Calculated properties

PBEsol predicts that Al2BN3 [P3m1] (at 2 GPa) has a harmonic mean of the directional hole effective masses of 0.837 m0.

revTPSS gives Zn3Mg5S4Se4 [Cm, monoclinic] (lattice fixed to that of Cd5Zn3S4Se4) a harmonic mean of the directional hole effective masses of 0.543 m0.

PBEsol gives a sheet of Hf2S3Se a harmonic mean of the directional hole effective masses of 0.205 m0.

PBE+D3(BJ) predicts that Cu2LiNaO4 [P-1, triclinic] (remark: doubtful) has a harmonic mean of the directional hole effective masses of 2.966 m0.